formula; symmetry; system; theory; remark; formation energy [eV]
Li2CaGe; Fm-3m; neutral Li interstitial, 64-atom cell, from the pure elements; r²SCAN; -; 2.70
Pd4AuIn3; P4/mmm; neutral antisite Au on the In sublattice (site 2 of 3), 32-atom cell, from the pure elements; rMS-RPBEl; doubtful: it includes the strain energy of another functional's geometry; 0.75
Sr6PtBi2; P-62m; neutral missing Sr atom (11-fold site), 27-atom cell, from the pure elements; r2SCAN+SOC; doubtful: it includes the strain energy of another functional's geometry; 1.00
Ti6InBi; Amm2; neutral antisite Ti on the In sublattice, 32-atom cell, from the pure elements; PET-OMAD-S (machine-learned potential); -; 0.93
Ir4Ni5; I4/mmm; neutral missing Ir atom, 27-atom cell, Ni-rich; HSE06; doubtful: it includes the strain energy of another functional's geometry; 2.27
VAu6Cu; Pmmm; neutral V-on-Cu antisite, 32-atom cell, from the pure elements; HSE06; doubtful: it includes the strain energy of another functional's geometry; -0.30
V2W; P63/mmc; neutral V vacancy (site 1 of 2), 36-atom cell, V-rich; PBEsol; -; 2.08
ordered W0.875Mo0.125; R-3m; neutral missing W atom (site 2 of 3), 32-atom cell, Mo-rich; r²SCAN; doubtful; 3.46
V4Cr3Ga; P4/mmm; neutral missing Cr atom (site 1 of 3), 32-atom cell, from the pure elements; HSE06; doubtful: it includes the strain energy of another functional's geometry; 2.09
YAgSSe; Cmm2; neutral Y vacancy (next to 4 S and 2 Se), 32-atom cell, from the pure elements; PBEsol; -; 7.51
SrPd2Zn; C2/m; neutral missing Zn atom (site 2 of 2), 36-atom cell, from the pure elements; rev-vdW-DF2; doubtful: it includes the strain energy of another functional's geometry; 1.57
InGaAsSb; Cm; neutral In-on-Sb antisite (next to 2 Ga and 2 In), 36-atom cell, from the pure elements; LDA; doubtful: it includes the strain energy of another functional's geometry; 1.17
InGa3As2Sb2; Cmm2; neutral In-on-Ga antisite (site 2 of 2), 32-atom cell, from the pure elements; mBEEF; doubtful: it includes the strain energy of another functional's geometry; -0.10
Ru2PtAg; Cm; neutral antisite Ru on the Pt sublattice, 36-atom cell, from the pure elements; LDA; doubtful: it includes the strain energy of another functional's geometry; 0.68
AgIn4; I4/mmm; neutral C interstitial, 25-atom cell, Ag-rich; PBEsol; -; 3.08
Mg3Hf3Zr; P63/m; neutral Mg vacancy, 28-atom cell, from the pure elements; PBEsol; -; 1.77
ordered Cd0.25Zn0.75Te; R3m; neutral Cu interstitial, 32-atom cell, from the pure elements; r²SCAN; -; 2.21
ZrTa3Nb4; P4/mmm; neutral missing Zr atom, 32-atom cell, from the pure elements; SevenNet-l3i5 (machine-learned potential); -; 2.41
Hf2RhAu3; P4mm; neutral missing Rh atom, 24-atom cell, from the pure elements; HSE06; doubtful: it includes the strain energy of another functional's geometry; 2.12
C15 YbFe2; Fd-3m; neutral antisite Fe on the Yb sublattice, 24-atom cell, Yb-rich; PBEsol; -; 0.55
Hf2Pd9Sn; P4/mmm; neutral antisite Hf on the Pd sublattice (site 4 of 4), 24-atom cell, from the pure elements; HSE06; doubtful: it includes the strain energy of another functional's geometry; 1.36
LaYNi4Ga2; P-6m2; neutral La-on-Ni antisite (next to 3 Ga, 1 La, 3 Ni and 3 Y), 32-atom cell, from the pure elements; HSE06; doubtful: it includes the strain energy of another functional's geometry; 2.54
GaAl4N5; Cm; neutral Ga vacancy, 50-atom cell, from the pure elements; LDA; doubtful: it includes the strain energy of another functional's geometry; 8.16
YSc2AlN4; C2/m; neutral antisite Y on the Al sublattice, 32-atom cell, from the pure elements; LAK; doubtful: it includes the strain energy of another functional's geometry; -1.12
HfCoSi; P4/nmm; neutral Si interstitial, 24-atom cell, from the pure elements; TM; doubtful: it includes the strain energy of another functional's geometry; 2.71
HfSe; P63/mmc; neutral missing Hf atom, 36-atom cell, Se-rich; HSE06; doubtful: it includes the strain energy of another functional's geometry; -1.60
Mg9In2Sn; P4/mmm; neutral Mg vacancy (site 4 of 4), 24-atom cell, from the pure elements; r²SCAN; -; 0.75
Ga4Al2P3Sb3; Pm; neutral Ga-on-Sb antisite (next to 1 Al and 3 Ga), 24-atom cell, from the pure elements; PET-OMat-S (machine-learned potential); -; 0.96
HgZnSTe; I212121; neutral S interstitial, 32-atom cell, from the pure elements; LDA; -; 1.00
Y2Nb2C3; P-1; neutral missing C atom (next to 3 Nb and 3 Y), 35-atom cell, from the pure elements; optB88-vdW; doubtful: it includes the strain energy of another functional's geometry; 2.21
NbWS3Te; Pm; neutral antisite Nb on the W sublattice, 36-atom cell, from the pure elements; rVV10; -; -0.93
CuGa5; I4/mcm; neutral missing Ga atom (10-fold site), 24-atom cell, Cu-rich; PBEsol; -; 0.05